First-principles data

We ran PBE+D3(BJ) on Hf₃Se₁₀V₂ (P3̄m1) ((0001) in-plane biaxial strain of +1.5%) and found that its DOS spin polarization near E_F is 65.64 % and its mean in-plane stress σ_∥ (positive = tensile) is 1.875 GPa.